First-principles data

We ran transition-state theory on rev-vdW-DF2//r²SCAN+rVV10 on the reaction [C3H7O]* + MoO2Cl2 → Cl* + [C3H7O]MoO2Cl at a full inhibitor layer of isopropanol (bound by iPrOH + OH* → C3H7O* + H2O; 3.6 per nm²) on amorphous Al2O3 with 7.2 OH per nm² (1.11 nm² cell, gas at 10 Pa) (remark: not checked against measurements; from a constrained structure, not a true saddle; one patch of a glass that a learned potential made; the constraint may raise the top; the slab has a lower form; the true top may be higher; with estimated vibrations) and found that its log10 of the forward rate constant from the adsorbed state (s⁻¹) at 400 °C is 8.6.
We ran transition-state theory on optB88-vdW//r²SCAN+rVV10 on the reaction O-H* + HfCl4 → O-HfCl3* + HCl at a full inhibitor layer of butylphosphonic acid (bound by BuPO3H2 + OH* → PC4H10O3* + H2O; 0.7 per nm²) on methylated amorphous SiO2 (a model of SiOCH), with 2.8 Si-CH3 and 1.4 OH per nm² (1.45 nm² cell, gas at 10 Pa) (remark: not checked against measurements; one patch of a glass that a learned potential made; the slab may have a lower form; with estimated vibrations) and found that its log10 of the forward rate constant from the adsorbed state (s⁻¹) at 250 °C is -3.5.
When the reaction EtSH → SEt* + H* (by S-H scission; EtSH = ethanethiol) on a-HfO₂ (6.7 OH/nm²) (1.19 nm² cell, gas at 10 Pa) is calculated with transition-state theory on ωB97M-V//r²SCAN+rVV10 (remark: r2SCAN+rVV10 missed its lab check on sticking probabilities; one patch of a glass that a learned potential made; other bonds change too; with estimated vibrations), the log10 of the forward rate constant from the adsorbed state (s⁻¹) at 250 °C is 7.3.
We ran transition-state theory on optB88-vdW//r²SCAN+rVV10 on the reaction N-H* + HfCp(NMe2)3 → N-Hf(C5H5)(NMe2)2* + HNMe2 (HfCp(NMe2)3 = (cyclopentadienyl)tris(dimethylamido)hafnium) at a full inhibitor layer of butyltrihydroxysilane (bound by Si(nBu)(OH)3 + NH2* → SiC4H11O3* + NH3; 3.4 per nm²) on amorphous Si3N4 with 4.3 NH2 and 4.3 NH per nm² (1.16 nm² cell, gas at 10 Pa) (remark: not checked against measurements; from a constrained structure, not a true saddle; its edge-sharing tetrahedra may be unusually reactive; one patch of a glass that a learned potential made; the slab has a lower form; with estimated vibrations) and found that its log10 of the forward rate constant from the adsorbed state (s⁻¹) at 250 °C is -56.7.
When the reaction SiMe3(NMe2) → SiMe3* + NMe2* (SiMe3(NMe2) = (dimethylamino)trimethylsilane) on pristine Ru(101̄0) (0.92 nm² cell, gas at 10 Pa) is calculated with transition-state theory on optB88-vdW//r²SCAN+rVV10 (remark: r2SCAN+rVV10 missed its lab check on sticking probabilities; its electronic state is in doubt; r2SCAN+rVV10's magnetism here may be an artefact; with estimated vibrations), the log10 of the forward rate constant from the adsorbed state (s⁻¹) at 250 °C is 1.6.